{"formula": "beta-Ga2Se3", "sg": "Cc, No. 9", "xc": "DFT-PBEsol", "formation energy per atom [eV per atom]": -0.56, "measured": "Ga2Se3 (phase not stated): formation enthalpy -406 kJ/mol"}
{"formula": "BaSr3Pt4Te4", "sg": "C2/m", "xc": "DFT-PBEsol", "formation energy per atom [eV per atom]": -1.09}
{"formula": "trigonal Co3 Ge1 Mn2", "sg": "P-3m1, No. 164", "xc": "GAM", "remark": "doubtful: it includes the strain energy of another functional's geometry", "formation energy per atom [eV per atom]": -0.25}
{"formula": "tetragonal Ag1 C2 Rb1", "sg": "P4/mmm, No. 123", "xc": "BLYP", "remark": "doubtful: it includes the strain energy of another functional's geometry", "formation energy per atom [eV per atom]": 0.01}